Formula, Symmetry, Case, measured, Theory, Remark, Result
ReO3-type WO3, -, -0.75% biaxial strain in the (110) plane, -, DFT-PBE, -, lowest q = 0 optical phonon frequency ν_opt (minus sign if imaginary) -280.2 cm^-1
Sn3SeTe2, "P-3m1, #164", at 4 GPa, -, DFT-PBE, -, lowest q = 0 optical phonon frequency ν_opt (minus sign if imaginary) 37.72 cm^-1
GaN, -, -1% uniaxial strain along [1-100], -, DFT-PBEsol, -, lowest q = 0 optical phonon frequency ν_opt (minus sign if imaginary) 136.1 cm^-1
SiO2, P3121, "+3.6% biaxial strain in the (0001) plane, other dimensions held", "unstrained SiO2 (quartz (amethyst), P3121): size of the birefringence = 0.009 (single crystal); unstrained SiO2 (quartz, P3121): refractive index = 1.55 (average index); unstrained SiO2 (α-quartz, P3121): electronic permittivity = 2.4", DFT (LDA), -, lowest q = 0 optical phonon frequency ν_opt (minus sign if imaginary) 106.8 cm^-1; mean clamped-ion dielectric constant 2.433; long-wavelength refractive index n_∞ averaged over polarisation directions 1.560; Δn (n_e − n_o) 0.000
HfSi5N8, "R-3m, #166", -, -, DFT-r2SCAN, -, lowest q = 0 optical phonon frequency ν_opt (minus sign if imaginary) 110.6 cm^-1; mean clamped-ion dielectric constant 5.715; long-wavelength refractive index n_∞ averaged over polarisation directions 2.391
Li2PdI6, I4/mmm, -, -, DFT-PBE, -, lowest q = 0 optical phonon frequency ν_opt (minus sign if imaginary) -176.7 cm^-1
KLiTe2, P63/mmc, at 1.5 GPa, -, PET-OMAD-S (machine-learned potential), -, lowest q = 0 optical phonon frequency ν_opt (minus sign if imaginary) -31.13 cm^-1
rutile SnO2, -, +1.6% biaxial strain in the (001) plane, -, rigid-ion Morse (force field), -, lowest q = 0 optical phonon frequency ν_opt (minus sign if imaginary) 168.3 cm^-1
HgCd2S3, "Imm2, #44", -0.75% biaxial strain in the (001) plane, -, DFT-PBEsol, -, lowest q = 0 optical phonon frequency ν_opt (minus sign if imaginary) 31.93 cm^-1
L12 Pt3Ni, "Pm-3m, #221", -, -, DFT-PBEsol, -, lowest q = 0 optical phonon frequency ν_opt (minus sign if imaginary) 123.5 cm^-1
rhombohedral YOF, -, -, YOF (orthorhombic): refractive index = 1.76 (at 589 nm), DFT-PBEsol, -, lowest q = 0 optical phonon frequency ν_opt (minus sign if imaginary) 135.7 cm^-1; mean clamped-ion dielectric constant 3.479; long-wavelength refractive index n_∞ averaged over polarisation directions 1.865; Δn (n_e − n_o) -0.070
La4N2Se3, "Pnnm, #58", on the lattice of La4N2S3, -, MACE-MPA-0+D3(BJ) (machine-learned potential), doubtful: it relaxed to a cell whose proportions differ from the given one's by over 8%, lowest q = 0 optical phonon frequency ν_opt (minus sign if imaginary) 26.26 cm^-1
AuLi2Sb, "F-43m, #216", -, -, DFT-PBEsol, -, lowest q = 0 optical phonon frequency ν_opt (minus sign if imaginary) 92.65 cm^-1
B2 AlCo, "Pm-3m, #221", -1% uniaxial strain along [111], -, MACE-MPA-0 (machine-learned potential), -, lowest q = 0 optical phonon frequency ν_opt (minus sign if imaginary) 289.2 cm^-1
B2 AgMg, "Pm-3m, #221", -1.5% uniaxial strain along [110], -, EAM (force field), -, lowest q = 0 optical phonon frequency ν_opt (minus sign if imaginary) 223.4 cm^-1
In2PAs, "P-4m2, #115", +1.5% uniaxial strain along [001], -, GFN1-xTB (tight binding), -, lowest q = 0 optical phonon frequency ν_opt (minus sign if imaginary) 34.78 cm^-1